Calculated properties

Task: estimate the MACE-MPA-0+D3(BJ) (machine-learned potential) result for ordered In<sub>0.6</sub>Ga<sub>0.2</sub>Al<sub>0.2</sub>Sb (Imm2).
Answer: formation enthalpy -0.06 eV/atom

Task: estimate the PBEsol result for the (110) surface plane of IrCoPtAl (P4mm) (3.9 Å film).
Answer: N(E) within ~0.2 eV of E<sub>F</sub> 0.995 states/eV per atom and max. atomic spin moment m<sub>s</sub> 1.834 μ_B

Task: estimate the PBEsol result for the (110) surface plane of CrRuIrGa (F-43m) (8.4 Å film) (remark: not the ground state).
Answer: electron work function 4.84 eV

Q: What does HSE06 give for TaNbGe (Pnma) (remark: doubtful: it includes the strain energy of another functional's geometry)?
A: The formation enthalpy is -0.54 eV/atom.

Task: estimate the HSE06 result for FePt<sub>5</sub> (P4/mmm).
Answer: net magnetic moment μ 0.90 μB/atom

Q: What does PET-OMat-S (machine-learned potential) give for the (100) surface of Pb3SeTe2 (Pmmn) (6.7 Å film)?
A: The surface energy σ is 0.44 J/m^2.

Task: estimate the RS-DDH result for Mg2Cd4S5Se (Cm).
Answer: computed widest band gap in the vicinity of the Fermi level 3.138 eV and computed energy gap between occupied and unoccupied states 3.138 eV

Task: estimate the MACE-MPA-0 (machine-learned potential) result for a neutral Ba vacancy in Ba2ZnO2Cl2 (C2/m) (28-atom cell, from the pure elements).
Answer: formation energy E<sub>f</sub> 6.72 eV

Q: What does r²SCAN give for Ge substituting for Ga in MnAu2Ga (Fm-3m) (1 in 8) (remark: doubtful)?
A: The total spin moment per cell is 34 μ_B.

Q: What does r²SCAN give for L12 FePd<sub>3</sub> (remark: doubtful)?
A: The Fermi-surface average of v<sub>F</sub> is 3.745 10⁵ m/s.

Task: estimate the MS0 result for P substituting for S (site 2 of 2) in Ge3S2Se (P21/m) (1 in 8).
Answer: computed energy gap between occupied and unoccupied states 0.000 eV

Q: What does HSE06 give for Tl<sub>2</sub>MnGeCl<sub>6</sub> (R-3) (remark: not the ground state)?
A: The computed energy band gap is 3.03 eV.